Compound	Symmetry	Case	Theory	Result
Co2FeScSb2	Pmn21, orthorhombic	-	PBEsol+DMFT	largest lasting magnetic moment of any d shell in the paramagnetic regime 2.393 Bohr magnetons; instantaneous d-shell moment (maximum over sites) 2.659 Bohr magnetons
kesterite SnZnAg2S4	-	Ge-for-Sn substitution (Ge_Sn), site fraction 1/4	AM05	theoretical largest Eg near the Fermi energy 0.778 eV; theoretical HOMO-LUMO energy gap ΔEHL 0.778 eV
Ga2Ge2O7	P21/c	(010) surface, 4.9 Å film	r²SCAN	VBM depth below vacuum 7.98 eV
CoTiGe	Pnma, orthorhombic	Al-for-Ge substitution (Al_Ge), site fraction 1/8	BEEF-vdW	average DOS within approximately ±0.4 eV of the Fermi level 0.801 states/eV per atom